First-principles data

* ordered Cs0.25K0.75Cl0.5I0.5 in I4/mmm: r2SCAN (remark: doubtful: the cell and its end members may not have kept one structure) energy relative to the composition-weighted average of K2ClI and Cs2ClI in their P4/mmm forms 5.472 meV/atom